Simulation summary

Compound  Case  Functional  Remark  Result
amorphous SiO$_2$ with 4.1 OH per 100 Å² of surface  reaction O-H* + HfCpCl3 → O-HfCl3* + CpH (HfCpCl3 = trichloro(cyclopentadienyl)hafnium), 1.45 nm² slab cell, gas phase at 10 Pa  transition-state theory on rev-vdW-DF2//r2SCAN+rVV10  this method missed its lab check on sticking probabilities; includes a surface proton's move; one patch of a glass that a learned potential made; the adsorbed and transition states count from slightly different forms of the surface; the reference surface relaxed to a lower form; the slab has a lower form; with estimated vibrations  log10 of the site-normalised net rate (s⁻¹) at 150 °C, parallel reactions not considered -4.6; log10 of the site-normalised net rate (s⁻¹) at 250 °C, parallel reactions not considered -4.2; log10 of the site-normalised net rate (s⁻¹) at 350 °C, parallel reactions not considered -3.9; log10 of the site-normalised net rate (s⁻¹) at 450 °C, parallel reactions not considered -3.7
Ru (0001), bare  reaction Ru(PhEt)(Et-chd) → Ru(PhEt)* + Et-chd* (Ru(PhEt)(Et-chd) = (1-ethyl-1,4-cyclohexadiene)(ethylbenzene)ruthenium) at a full inhibitor layer of pyridine (bound by pyridine → pyridine*; 2.5 per nm²), 1.57 nm² slab cell, gas phase at 10 Pa  transition-state theory on rev-vdW-DF2//r2SCAN+rVV10  not checked against measurements; from a constrained structure, not a true saddle; its electronic state is in doubt; the final products' energy is unknown; the inhibitors move aside, over an unknown barrier; with estimated vibrations  log10 of the site-normalised net rate (s⁻¹) at 150 °C, parallel reactions not considered -48.8; log10 of the site-normalised net rate (s⁻¹) at 250 °C, parallel reactions not considered -39.5; log10 of the site-normalised net rate (s⁻¹) at 350 °C, parallel reactions not considered -33.2